Formula	Symmetry	Case	Functional	Density of states within about 0.4 eV of the Fermi energy [states/eV per atom]	Spin polarization near E_F [%]	Total spin magnetic moment of the cell [μB]	Maximum atom-resolved spin moment [μB]
ordered Hf0.5Ti0.5F3	Fm-3m	O-on-F substitution, x_O = 16.7%	DFT (LDA)	0.397	76.88	1	0.830